Simulation summary

When CuGe2Se4 (space group #111) is calculated with r2SCAN+rVV10, the interband imaginary permittivity ε″ at 0.5 eV is 2.3, the interband imaginary permittivity ε″ at 0.75 eV is 1.6, the interband imaginary permittivity ε″ at 1 eV is 1.1, the interband imaginary permittivity ε″ at 1.25 eV is 4.8, the interband imaginary permittivity ε″ at 1.5 eV is 5.7 and the interband imaginary permittivity ε″ at 2 eV is 5.2.

When low-temperature argyrodite Ag8SnSe6 is calculated with DFT (r2SCAN), the heat of formation is -0.21 eV per atom. When it is measured, the formation enthalpy is -320.4 kJ/mol (298 K, EMF).

We ran DFT (r2SCAN) on the Mössbauer hyperfine parameters of 189Os in Li3Ni2OsO6 (space group #12) and found that its Os IS (vs. 189Ir source) is -0.17 mm/s.

When half-Heusler HfPdSn (space group F-43m) is calculated with hybrid DFT (HSE06), the calculated E_gap is 0.57 eV.

We ran DFT (r2SCAN) on LaNiCuIn5 (space group #44) and found that its Fermi-level density of states is 0.37 per eV per atom.

When ScPtSi (space group #187) is calculated with DFT (r2SCAN), the EFG V_zz (Si) is 4.63 ×10²¹ V/m² and the η of the EFG at Si is 0.00.

We ran r2SCAN+U on FeSnF6 (space group #12) and found that its spacing between the uppermost valence band and the next one of like spin is 1.81 eV.

When Nb2SeSBr2 (space group #44) is calculated with DFT (r2SCAN), the mean Bader atomic volume of niobium is 14.2 Å3, the mean Bader atomic volume of selenium is 27.8 Å3, the mean Bader atomic volume of sulfur is 24.9 Å3 and the mean Bader atomic volume of bromine is 30.0 Å3.